{"formula": "α-cristobalite SiO2(101) surface with 4.9 single silanol groups per nm²", "case": "C atom (in C4H12N2Si; bonded to 3 H and N; one of 4 alike) of the adsorbed product of the step O-SiH(NMe2)2* + H → O-Si(NMe2)2* + H2 (earlier: SiH(NMe2)3 binds at O-H and loses NMe2 as HNMe2), coverage 0.61 × 10¹⁴ cm⁻²", "xc": "r2SCAN on r2SCAN+rVV10 geometries", "remark": "the product may have lower forms", "Bader charge of C (ground state) [e]": 0.30, "Bader charge of C (with the core hole, counting its charge) [e]": -0.78, "adsorbate's gain of Bader electrons with the core hole (which overstates the charge transfer)": 0.08, "range of the initial-state C 1s shifts over the like atoms (highest less lowest) [eV]": 0.31}